Computed values

r²SCAN predicts that an O atom (bonded to 1 In, 1 Ga and 2 Zn; 3.02 Å from the defect) at interstitial H (charge -1; as H on metal; nearest metals Zn at 1.6 Å, Zn at 1.7 Å, Zn at 2.5 Å, Zn at 2.9 Å and Zn at 3.1 Å) in low-density a-InGaZnO4 model with ρ = 5.53 g·cm⁻³ (remark: such values missed their lab check; a learned potential made the glass; usually not the lowest form at this charge; includes a lasting rearrangement of the glass) has a ¹⁷O quadrupolar coupling constant C_Q of 1.74 MHz and an EFG asymmetry parameter η of 0.75.